Simulation summary

Compound & Theory & Remark & Result \\
\hline
gas-phase ligand-exchange reaction Sc(C$_{2}$H$_{5}$)$_{2}$Cl + Zn(C$_{2}$H$_{5}$)$_{2}$ → Sc(C$_{2}$H$_{5}$)$_{3}$ + Zn(C$_{2}$H$_{5}$)Cl & ωB97X-D3(BJ) & - & R_Sc–Cl (reacting bond in reactant 1) 2.34 Å; BO_Mayer(Sc–Cl) of the reacting bond in reactant 1 0.95; Sc Hirshfeld charge (first reactant) 0.55 e; length of the reacting Zn–C bond in the second reactant 1.96 Å; second-reactant Mayer bond order for the Zn–C bond that undergoes reaction 0.97; Zn Hirshfeld charge (reactant 2) 0.48 e \\
Al(CH$_{3}$CH(CH$_{2}$)CH$_{3}$)3Br* ⟶ Al(CH$_{3}$CH(CH$_{2}$)CH$_{3}$)2Br* + CH$_{3}$CH(CH$_{2}$)CH$_{3}$* over Al-terminated D023-ZrAl$_{3}$(110) & optB88-vdW//rev-vdW-DF2 & this method puts whole depositions too far uphill & reaction energy at infinite separation of the adsorbed species -0.44 eV \\